{"formula": "body-centered cubic columbium", "case": "niobium-vacancy-assisted migration of niobium-site silicon, path: the lowest for long-range travel", "xc": "PBEsol", "remark": "this method makes the host too soft in shear; an unconfirmed saddle; this method missed its lab check", "lowest slope of migration energy vs. tensile biaxial strain in the (110) plane among hop orientations [meV/%]": -25, "dE_m/dε for in-plane biaxial strain, (110) plane (ε > 0 in tension, max. over orientations) [meV/%]": 0, "strain derivative of the migration barrier for uniaxial stress along [100] (tensile strain positive) [meV/%]": -8}